crystal & space group & system & method & result \\
\hline
F$_6$SnSr & Fm$\bar{3}$m, no. 225 & (001) facet, 8.7 Å thick layer & PBEsol+D3(BJ) & surface energy σ 0.35 J m-2 \\
ordered CsCl$_{0.75}$Br$_{0.25}$ & I4/mmm, no. 139 & (100) facet, 3.5 Å thick layer & hybrid DFT (HSE06) & calculated band gap 5.17 eV \\
Ag$_{14}$InSn & P4/mmm, no. 123 & point defect O$_{i}^{0}$, supercell size: 32 atoms, reference: pure elements & DFT-PBEsol & defect formation energy -0.01 eV \\
MoRu & C2, no. 5 & (100) facet, 7.0 Å thick layer & PET-OMat-S (machine-learned potential) & surface energy σ 2.60 J m-2 \\
AgAuIn$_4$Yb$_2$ & Amm2, no. 38 & - & DFT (r2SCAN) & Debye temperature Θ$_D$ from the average sound velocity 213.9 K \\
ordered AlP$_{0.25}$As$_{0.75}$ & P3m1, no. 156 & (11$\bar{2}$0) facet, 6.0 Å thick layer & DFT (LDA) & calculated band gap 1.08 eV \\
Rh$_5$Sn & Cmmm, no. 65 & - & DFT (LDA) & DOS near E$_F$ (about ±0.4 eV) 1.197 states/eV per atom \\
Al$_2$NaO$_6$Ta & R$\bar{3}$, no. 148 & - & DFT-PBEsol & elastic constant C$_{44}$ 59.37 GPa; Poisson's ratio (Voigt–Reuss–Hill average) 0.265; polycrystalline longitudinal elastic wave velocity v$_l$ 6.912 km s⁻¹; polycrystalline transverse sound velocity 3.909 km s⁻¹; Debye temperature Θ$_D$ from the average sound velocity 582.0 K \\
GeLa$_2$Rh$_3$ & R$\bar{3}$m, no. 166 & point defect As$_{Ge}$, site fraction 1/4 & hybrid DFT (HSE06) & DOS near E$_F$ (about ±0.4 eV) 0.397 states/eV per atom \\
Bi$_2$O$_6$U & P$\bar{3}$m1, no. 164 & (11$\bar{2}$0) facet, 7.7 Å thick layer & DFT (r2SCAN) & calculated band gap 1.73 eV \\
MoTi & Pmmn, no. 59 & (010) facet, 11.0 Å thick layer & PET-OMAD-S (machine-learned potential) & surface energy σ 2.71 J m-2 \\
Y5RhPd4 & P4/mmm & (110) surface, 9.8 Å film & DFT-PBEsol & E$_{vac}$ − E$_F$ 3.32 eV \\